Task: estimate the hybrid DFT (HSE06) result for a neutral S vacancy defect (site 4 of 6) in a sheet of TiSnS3Se (supercell size: 36 atoms) (remark: doubtful).
Answer: ionization potential 6.20 eV

Q: What does SCAN give for an atomically thin sheet of PdN2O6?
A: The ionization potential is 7.32 eV.

Task: estimate the DFT (r2SCAN) result for the (010) surface of MgZnSe2 [Pmc21] (21.3 Å film).
Answer: ionization potential 6.11 eV

Q: What does WC give for the (100) surface of KHS [Cmcm] (9.3 Å film)?
A: The ionization potential is 4.60 eV.